r²SCAN+rVV10 run on low-cristobalite SiO2(101) (single-silanol coverage: 4.9 nm⁻²), band of the bend of OH bonded to Hf and Si (one mode per cell) at the reacting site after the step Ge-O-H* + HfCl4 → Ge-O-HfCl3* + HCl (earlier: GeCl4 binds at O-H and loses Cl as HCl, then H2O replaces the grafted group's Cl with OH, releasing HCl (three times)), supercell cross-section 1.6 nm² (remark: not checked against measurements; the product may have lower forms) finished: per-cell infrared absorption intensity for light polarized normal to the surface = 110 km/mol